r2SCAN predicts that ThUO4 in I4/mcm has an average volume per atom of 14.2 A^3/atom.
r2SCAN predicts that Ba5Cu2Sb2Te3 in R-3m has a computed band gap of 0.63 eV.
r2SCAN gives ZnAlO$_{5}$P in C2/m a bulk modulus of 94 GPa.
HSE06 predicts that AcRbS$_{2}$ in P6$_{3}$mc has an enthalpy of formation of -2.04 eV atom⁻¹.
r2SCAN gives Zn$_{9}$Hf$_{2}$La in R-3m a largest local moment of 0.44 Bohr magnetons, a magnetisation μ$_{0M}$ of 0.11 T, a magnitude of the spin polarisation P at the Fermi energy of 17 % and an energy change from FM to the most stable non-FM ordering of 10 meV per magnetic atom.
HSE06 gives NaP$_{2}$N$_{4}$H in P1 a net magnetization of 0.00 μ_B/atom.
r2SCAN predicts that barium metaphosphate in P1 has a density ρ of 3.57 g cm⁻³ and an energy of cohesion of 5.58 eV atom⁻¹. In the lab, BaP2O6 (amorphous) shows a density of 3.66 g/cm³ (melt-quenched glass).
r2SCAN gives Fe$_{3}$MnZr$_{2}$ in Pmna an average volume per atom of 15.1 A^3/atom.